Computed values

compound	system	method	remark	result
In-Ga-Zn oxide (amorphous, 1:1:2 metal atomic ratio)	O atom (bonded to 2 Ga and 2 Zn at 1.89 to 2.09 Å), non-defective cell, melt-quench realization 6	r²SCAN with semicore states	such values missed their lab check; a learned potential made the glass	oxygen-17 quadrupolar coupling C_Q 2.17 MHz
the reactant complex of the gas-phase ligand exchange Pt(CH3)3Cp + BH3 → PtH(CH3)2Cp + BH2CH3	singlet	ωB97M-V//ωB97X-D3(BJ)	not checked against measurements	H − H(separated reactants) at 298 K -44.5 kJ/mol
an As dangling bond (backed by one Al, one Ga and one In) near the interface of Al2O3 on As-terminated In0.5Ga0.5As(001)	0.8 Å into the In0.5Ga0.5As from interface 2, the lower As-terminated (001) face of In0.5Ga0.5As against Al2O3	hybrid DFT (HSE06)	one site in one model; the defect moves or rebonds away from this site	net spin magnetic moment in charge state +1 0.00 μB; length of the shortest bond formed by the As atom, with As, in the +1 charge state 2.546 Å; intrinsic atomic orbital (IAO) partial charge of As in charge state +1 -0.14 e
reaction IrF2Cl2(g) + e⁻ → IrFCl2⁺(g) + F(g) + 2e⁻	-	B2GP-PLYP-D3(BJ)//ωB97X-D3(BJ)	not checked against measurements; a ground state's spin is unsure	0 K thermochemical threshold energy 12.98 eV